DFT results

tetragonal dititanium nitride (Ti₂N) [P4₂/mnm, #136], Br bound to the Ti vacancy, Br adjacent to 4 N and 5 Ti | DFT-r2SCAN | minimum Br-N distance: 2.49 Å | minimum Br-Ti distance: 2.51 Å | Br–vacancy distance (vacancy on the nearest ideal Ti site): 1.19 Å